DFT results

| compound | space group | case | theory | mean atomic volume [A^3/atom] |
|---|---|---|---|---|
| SrSF6 | C2 | - | PET-MAD-S 1.6+D3(BJ) (machine-learned potential) | 14.4 |
| tetragonal Au1 Pt1 Sr4 | P4/mmm | - | r2SCAN meta-GGA | 35.1 |
| orthorhombic C1 Mg1 Sc1 Sn1 Ti1 | Pmmm | +0.75% uniaxial strain along [010] | DFT (PBEsol) | 16.6 |
| monoclinic As1 Au2 Ba4 P1 | P2/m | - | r2SCAN+D3(BJ)-ATM | 36.7 |